Computed values

We ran r²SCAN+rVV10 on monoclinic Ni2Sr3Sb4 [No. 12] and found that its bulk modulus B is 52 GPa.
When tetragonal Al4AuAg3La2 [No. 115] is calculated with r2SCAN, the bulk modulus B is 87 GPa.
We ran r2SCAN on Cs4CaZn3F12 [R-3m] and found that its bulk modulus B is 51 GPa.
When monoclinic InCl3 [No. 12] is calculated with r²SCAN+rVV10, the bulk modulus B is 17 GPa.
When tetragonal Rh4RuMn [No. 123] is calculated with r2SCAN, the bulk modulus B is 243 GPa.
We ran r2SCAN on rhombohedral GaCo8Fe4Si3 [No. 166] and found that its bulk modulus B is 228 GPa.
When orthorhombic UCu3K2S5 [No. 63] is calculated with r2SCAN, the bulk modulus B is 39 GPa.
We ran r2SCAN on trigonal LaScP2O8 [No. 164] and found that its bulk modulus B is 120 GPa.